Simulation summary

## tetragonal AlPaO$_4$ (space group #141), temperature: 1200
PET-MAD corrected by r2SCAN results
maximum minus minimum axial CTE (300–1200 K, MD with a DFT-corrected MLIP): 3.0 ppm/K
absolute value of the average linear CTE (300–1200 K): 5.5 ppm/K

## tetragonal LaVO$_4$ (space group #141), temperature: 1200
PET-MAD corrected by r2SCAN results
maximum minus minimum axial CTE (300–1200 K, MD with a DFT-corrected MLIP): 7.6 ppm/K
absolute value of the average linear CTE (300–1200 K): 5.6 ppm/K